According to r2SCAN, SrPbBr2Cl2 (P-4m2) has a calculated density of 4.651 g/cm^3, an average nearest-neighbour interatomic distance of 3.031 angstrom, a unit-cell parameter a of 5.091 angstrom, a cell length c of 7.239 angstrom, an average distance from Cl to its 4 nearest neighbors of 3.127 angstrom and an average distance from Br to its 4 nearest neighbors of 3.126 angstrom.

According to r2SCAN, NbRh2 (Cmmm) has a calculated density of 11.08 g/cm^3, an average nearest-neighbour interatomic distance of 2.692 angstrom, a unit-cell parameter a of 3.899 angstrom, a b-axis length of 11.99 angstrom, a cell length c of 3.830 angstrom and a mean distance between the niobium site and the 12 closest atoms of 2.785 angstrom.

According to HSE06, NaPS2 (R3m) has a calculated density of 2.657 g/cm^3, an average nearest-neighbour interatomic distance of 2.559 angstrom, a unit-cell parameter a of 3.572 angstrom, a cell length c of 20.03 angstrom and a mean distance between the phosphorus site and the 6 closest atoms of 2.460 angstrom.

According to r2SCAN, MgB2Se3S (Cm) has a calculated density of 3.762 g/cm^3, an average nearest-neighbour interatomic distance of 2.080 angstrom, a unit-cell parameter a of 10.02 angstrom, a b-axis length of 5.447 angstrom, a cell length c of 7.042 angstrom and a ∠(a, c) of the conventional cell of 133.7 °.

According to r2SCAN, Hf2TiC3 (I4/mmm) has a calculated density of 10.37 g/cm^3, an average nearest-neighbour interatomic distance of 2.224 angstrom, a unit-cell parameter a of 3.222 angstrom, a cell length c of 13.61 angstrom and a mean distance between the hafnium site and the 6 closest atoms of 2.283 angstrom.

According to r2SCAN, FrBiCl6 (R-3) has a calculated density of 4.114 g/cm^3, an average nearest-neighbour interatomic distance of 2.657 angstrom, a unit-cell parameter a of 9.879 angstrom, a cell length c of 9.237 angstrom and a mean first-shell distance at the Cl site of 2.501 angstrom.

At the r2SCAN level, LaYGaSi (Amm2) shows a calculated density of 5.410 g/cm^3, an average nearest-neighbour interatomic distance of 2.830 angstrom, a unit-cell parameter a of 4.038 angstrom, a b-axis length of 4.440 angstrom, a cell length c of 11.15 angstrom and a mean distance between the silicon site and the 2 closest atoms of 2.562 angstrom.

At the r2SCAN level, Al3B2As5 (R3m) shows a calculated density of 4.114 g/cm^3, an average nearest-neighbour interatomic distance of 2.234 angstrom, a unit-cell parameter a of 3.766 angstrom, a cell length c of 47.04 angstrom and a mean first-shell distance at the As site of 2.304 angstrom.